* K2TaNbO6 (space group Imm2): r2SCAN mean electronic relative permittivity 4.932, long-wavelength refractive index (mean over directions) 2.221; vs observed: KTa0.5Nb0.5O3 (alloy): refractive index 2.275 (film, at 488 nm)
* NaSbOCl₄ (space group C2/m): r2SCAN+D3(BJ) mean electronic relative permittivity 3.235, long-wavelength refractive index (mean over directions) 1.799
* NaLiNb₂O₄ (space group P6̄m2), 2/2 superlattice: PBEsol mean electronic relative permittivity 8.253, mean lattice thermal conductivity at 300 K 18.84 W/(m K), lattice thermal conductivity across the c axis at 300 K 26.09 W/(m K), lattice thermal conductivity along the c axis at 300 K 4.332 W/(m K), mean lattice thermal conductivity at 300 K with a single isotope of each element 19.00 W/(m K), long-wavelength refractive index (mean over directions) 2.873
* TlIO3 (space group R3m): PBEsol mean electronic relative permittivity 5.132, long-wavelength refractive index (mean over directions) 2.265, birefringence (extraordinary less ordinary index) -0.187; vs observed: TlIO3 (phase not stated): refractive index 1.87 (at 532 nm, along c, 298 K)
* SrLaPTe (space group R3m): PBEsol (remark: doubtful) mean electronic relative permittivity 9.616, long-wavelength refractive index (mean over directions) 3.101
* strontium metaniobate (space group C2/m): r2SCAN mean electronic relative permittivity 3.850, long-wavelength refractive index (mean over directions) 1.962
* B3PN2 (space group Cmcm): r2SCAN (remark: doubtful) mean electronic relative permittivity 6.351, long-wavelength refractive index (mean over directions) 2.520
* Ag₄LiI₅ (space group R3̄m), keeping the Na₄LiI₅ lattice: PBEsol (remark: doubtful) mean electronic relative permittivity 6.363, long-wavelength refractive index (mean over directions) 2.522
* Mg2Zn2STe2Se (space group Pm): r2SCAN mean electronic relative permittivity 5.708, long-wavelength refractive index (mean over directions) 2.389
* ordered Ga₂Te₁.₅Se₁.₅ (space group P1), 8 GPa: PBEsol (remark: doubtful) mean electronic relative permittivity 13.37, long-wavelength refractive index (mean over directions) 3.656
* GeTiO4 (space group Cc): HLE16 mean electronic relative permittivity 2.646, long-wavelength refractive index (mean over directions) 1.627
* NaPtPS₄ (space group I4/mcm): PBEsol mean electronic relative permittivity 5.620, long-wavelength refractive index (mean over directions) 2.371
* K₄SiGeAs₄ (space group I222): PBEsol (remark: doubtful) mean electronic relative permittivity 6.933, long-wavelength refractive index (mean over directions) 2.633
* FrKBrCl (space group P2/m): PBEsol mean electronic relative permittivity 2.639, long-wavelength refractive index (mean over directions) 1.624
* InNbO4 (space group P2/c): PBEsol mean electronic relative permittivity 5.346, long-wavelength refractive index (mean over directions) 2.312
* SrSnP₂O₈ (space group C2/m): BLYP+U mean electronic relative permittivity 2.855, long-wavelength refractive index (mean over directions) 1.690
* lithium tetraselenophosphate (space group Pmn2₁), 3 GPa: r2SCAN+D3(BJ) mean electronic relative permittivity 4.842, long-wavelength refractive index (mean over directions) 2.200
* LiIrSSe (space group R3m): PBEsol (remark: doubtful) mean electronic relative permittivity 11.64, long-wavelength refractive index (mean over directions) 3.411
* In2SbAsS6 (space group Pmn21): PBEsol (remark: doubtful) mean electronic relative permittivity 9.722, long-wavelength refractive index (mean over directions) 3.118
* KTlS₂ (space group I4/mcm): PBEsol mean electronic relative permittivity 6.241, long-wavelength refractive index (mean over directions) 2.498
* Be₅CdTe₆ (space group P31m): r2SCAN mean electronic relative permittivity 7.010, long-wavelength refractive index (mean over directions) 2.647, birefringence (extraordinary less ordinary index) 0.021
* hexagonal barium bromide: LDA mean electronic relative permittivity 3.800, long-wavelength refractive index (mean over directions) 1.949, birefringence (extraordinary less ordinary index) -0.027; vs observed: BaBr2 (Pnma): refractive index 1.75 (single value)
* Mg2WO5 (space group Cmcm): r2SCAN mean electronic relative permittivity 3.857, long-wavelength refractive index (mean over directions) 1.964
* Na2LiSe3 (space group Cm): r2SCAN+D3(BJ)-ATM mean electronic relative permittivity 4.982, long-wavelength refractive index (mean over directions) 2.232
* Li₂MgThTe₄ (space group P2/m): PBEsol (remark: doubtful) mean electronic relative permittivity 9.090, long-wavelength refractive index (mean over directions) 3.015
* K₂RbBiF₆ (space group R3), +3% biaxial strain in (112̄0), no Poisson relaxation: r2SCAN+D3(BJ)-ATM mean electronic relative permittivity 2.055, long-wavelength refractive index (mean over directions) 1.434
* RbScGeBr2Cl4 (space group C2): PBEsol mean electronic relative permittivity 3.463, long-wavelength refractive index (mean over directions) 1.861
* KTlInTaSe4 (space group I222): N12 mean electronic relative permittivity 6.739, long-wavelength refractive index (mean over directions) 2.596
* Ba₂LaNbO₆ (space group R3̄), +1.6% biaxial strain in (0001), no Poisson relaxation: GAM mean electronic relative permittivity 4.810, long-wavelength refractive index (mean over directions) 2.193, birefringence (extraordinary less ordinary index) -0.022
* Be2CuGaTe4 (space group I-42m): GAM mean electronic relative permittivity 9.356, long-wavelength refractive index (mean over directions) 3.059
* Rb₂NbSeCl₅ (space group I4mm): r2SCAN+D3(BJ)-ATM mean electronic relative permittivity 3.483, long-wavelength refractive index (mean over directions) 1.866
* CsRhSe₂ (space group P3̄m1): PBEsol (remark: doubtful) mean electronic relative permittivity 12.43, mean lattice thermal conductivity at 300 K 4.399 W/(m K), lattice thermal conductivity across the c axis at 300 K 5.556 W/(m K), lattice thermal conductivity along the c axis at 300 K 2.087 W/(m K), mean lattice thermal conductivity at 300 K with a single isotope of each element 4.466 W/(m K), long-wavelength refractive index (mean over directions) 3.525